Computed values

AlCu₅ (#10) was studied in MACE-MPA-0 (machine-learned potential), where its wavenumber of the lowest-lying optical phonon at the Brillouin zone centre (negative if imaginary) equals 81.25 cm^-1. ScBa₂CAs (#187) was studied in PBE, where its wavenumber of the lowest-lying optical phonon at the Brillouin zone centre (negative if imaginary) equals 12.36 cm^-1. Within PBEsol, In5P4Sb (R3m) is found to have a wavenumber of the lowest-lying optical phonon at the Brillouin zone centre (negative if imaginary) of 26.83 cm^-1. MnCoNi2B2 (Fmm2) was studied in MACE-MPA-0 (machine-learned potential), where its wavenumber of the lowest-lying optical phonon at the Brillouin zone centre (negative if imaginary) equals 61.19 cm^-1. Within MACE-MPA-0 (machine-learned potential), NiCoRu₂ (#47) is found to have a wavenumber of the lowest-lying optical phonon at the Brillouin zone centre (negative if imaginary) of 105.9 cm^-1. Mo₆W (#12) was studied in PET-OMAD-S (machine-learned potential), where its wavenumber of the lowest-lying optical phonon at the Brillouin zone centre (negative if imaginary) equals 104.4 cm^-1. Within PET-OMAD-S (machine-learned potential), WVO4 (Cmmm) is found to have a wavenumber of the lowest-lying optical phonon at the Brillouin zone centre (negative if imaginary) of 141.3 cm^-1. Co₉NbTa₂ (#164) was studied in PET-OMat-S (machine-learned potential), where its wavenumber of the lowest-lying optical phonon at the Brillouin zone centre (negative if imaginary) equals 93.87 cm^-1. copper gallium sulfide (CuGaS₂) (#156) was studied in MACE-MPA-0 (machine-learned potential), where its wavenumber of the lowest-lying optical phonon at the Brillouin zone centre (negative if imaginary) equals 66.98 cm^-1. Ag2Cu3Al5 (C2/m) was studied in PET-OMat-S (machine-learned potential), where its wavenumber of the lowest-lying optical phonon at the Brillouin zone centre (negative if imaginary) equals 58.65 cm^-1. Cu₂Co (#12) was studied in PET-OMat-S (machine-learned potential), where its wavenumber of the lowest-lying optical phonon at the Brillouin zone centre (negative if imaginary) equals 120.6 cm^-1. Within PBEsol, ScYN₂ (#12) is found to have a wavenumber of the lowest-lying optical phonon at the Brillouin zone centre (negative if imaginary) of 97.10 cm^-1. Within EAM (force field), Ni₂Pd (#15) is found to have a wavenumber of the lowest-lying optical phonon at the Brillouin zone centre (negative if imaginary) of 90.76 cm^-1. AlIn₂NP₂ (#156) was studied in PBEsol, where its wavenumber of the lowest-lying optical phonon at the Brillouin zone centre (negative if imaginary) equals 60.48 cm^-1. GaAl₂In₃P₃As₃ (#8) was studied in PET-OMAD-S (machine-learned potential), where its wavenumber of the lowest-lying optical phonon at the Brillouin zone centre (negative if imaginary) equals 53.24 cm^-1. NiCoHfSi₂ (#129) was studied in PET-OMat-S (machine-learned potential), where its wavenumber of the lowest-lying optical phonon at the Brillouin zone centre (negative if imaginary) equals 87.38 cm^-1. NiPtFeMo (#99) was studied in PET-OMat-S (machine-learned potential), where its wavenumber of the lowest-lying optical phonon at the Brillouin zone centre (negative if imaginary) equals 105.8 cm^-1. Within PBE, NbSiC₂ (#160) is found to have a wavenumber of the lowest-lying optical phonon at the Brillouin zone centre (negative if imaginary) of 140.7 cm^-1. Within MACE-MPA-0 (machine-learned potential), Al₂Co (#10) is found to have a wavenumber of the lowest-lying optical phonon at the Brillouin zone centre (negative if imaginary) of 105.4 cm^-1. Hf₂PS₂Cl (#6) was studied in SevenNet-l3i5+D3(BJ) (machine-learned potential), where its wavenumber of the lowest-lying optical phonon at the Brillouin zone centre (negative if imaginary) equals 68.89 cm^-1. Zn₂Hg₂BeTe₅ (#160) was studied in PBE, where its wavenumber of the lowest-lying optical phonon at the Brillouin zone centre (negative if imaginary) equals 17.51 cm^-1. NiPtTi₂Ge₂ (#160) was studied in PBEsol, where its wavenumber of the lowest-lying optical phonon at the Brillouin zone centre (negative if imaginary) equals 109.3 cm^-1. Within PBE, Al₂GaIn₂Sb₅ (#160) is found to have a wavenumber of the lowest-lying optical phonon at the Brillouin zone centre (negative if imaginary) of 25.91 cm^-1. Within MACE-MPA-0 (machine-learned potential), ZrTiCrN₃ (#44) is found to have a wavenumber of the lowest-lying optical phonon at the Brillouin zone centre (negative if imaginary) of 119.6 cm^-1.